DFT results

Compound, Case, Theory, Result
transition structure for formation of W(CH3)F5 and In(CH3)2F via gas-phase ligand exchange of WF6 with In(CH3)3, singlet path, ωB97X-V, distance between the W and F atoms of the bond being broken 1.91 Å; breaking-bond W-F MBO 0.82; distance between the In and C atoms of the bond being broken 2.24 Å; breaking-bond In-C MBO 0.72; r_W–C (forming bond) 2.94 Å; Mayer bond order between the bond-forming W and C atoms 0.34
transition structure for formation of WH2(O)F2 and SiH3F via gas-phase ligand exchange of WH(O)F3 with SiH4, singlet path, ωB97X-V, distance between the W and F atoms of the bond being broken 2.09 Å; breaking-bond W-F MBO 0.43; distance between the Si and H atoms of the bond being broken 1.65 Å; breaking-bond Si-H MBO 0.50; r_W–H (forming bond) 1.85 Å; Mayer bond order between the bond-forming W and H atoms 0.43